| crystal | system | functional | remark | transition level above valence band of Si0.75Ge0.25 (+1/0) [eV] |
|---|---|---|---|---|
| Si vacancy close to the SiO2/strained Si0.75Ge0.25(001) interface (in-plane lattice constant of Si) | 2.0 Å from the interface 2 plane, in Si0.75Ge0.25, coordinated to 4 Si | HISS | one site in one model; one charge is only metastable; a nearby site is lower; a lower state of another sort isn't counted; the defect moves or rebonds away from this site; includes a wider rearrangement of the stack; the carrier is trapped on other atoms nearby; not converged with the cell's size; the same calculation in HSE06 missed its lab check | -1.24 |